Calculated properties

Formula	Symmetry	Method	Remark	Bulk over shear modulus	Longitudinal sound speed [km/s]	Transverse sound speed [km/s]	Mean sound speed [km/s]	Debye temperature [K]	Minimum lattice thermal conductivity [W/(m K)]
La2CuAg	P4/mmm	DFT-r2SCAN	metallic, and in good metals electrons carry most of the heat	3.15	3.22	1.52	1.71	172	0.40